- (100) BaGeO3 surface (P212121, no. 19), 4.6 Å film: DFT (r2SCAN) calculated lowest direct bandgap 4.638 eV
- YRuRh2C (yttrium ruthenium rhodium carbide) (P4/mmm, no. 123): DFT (r2SCAN) a-axis lattice constant 4.161 Å, lattice constant c 4.113 Å
- Hf3Zr2S6Se4 (P3m1, no. 156), Sc(Zr) center (next to 6 S), 1 in 6: r2SCAN+rVV10 (remark: doubtful) net spin magnetisation per cell 0.164 μB, highest spin magnetic moment among all atomic sites 0.018 μB
- L10 CoPt (P4/mmm), Mo substituting for Pt, 1 in 16: SOGGA11 (remark: doubtful) substitutional energy 0.42 eV
- Au3Ag7 intermetallic (C2/m, no. 12), (110) surface plane, 7.8 Å film: EAM (force field) specific surface energy 1.08 J/m^2
- Lu2V3O8 (lutetium vanadium oxide) (C2/m, no. 12): DFT (r2SCAN) crystal density 6.931 g/cm^3, nearest-neighbor distance averaged over all atoms 2.005 Å, a-axis lattice constant 10.90 Å, cell parameter along the b axis 5.847 Å, lattice constant c 5.059 Å, ∠(a, c) of the conventional cell 110.4 deg
- PdAuAg6 intermetallic (P-6m2, no. 187), Au(Ag)^{×} center (site 1 of 2), 24-atom cell: rMS-RPBEl density of electronic states g(E) within roughly 0.4 eV on either side of the Fermi level 0.284 states/eV per atom
- Ta2WMoP4 (P-6m2), (11-20) surface, 4.9 Å film: r2SCAN+rVV10 calculated VBM–CBM gap 0.00 eV